Calculated properties

ordered Sn0.25Ge0.625Si0.125 (Pmm2, no. 25), neutral Si antisite on the Ge site (site 3 of 5), 32-atom supercell, elemental reference states by LDA (remark: doubtful: it includes the strain energy of another functional's geometry) => formation enthalpy 0.14 eV